First-principles data

Ca3AuAl3Ge2 [P-62m]; GGA-PBEsol; lowest optical phonon at the zone centre (negative if imaginary): 89.16 cm⁻¹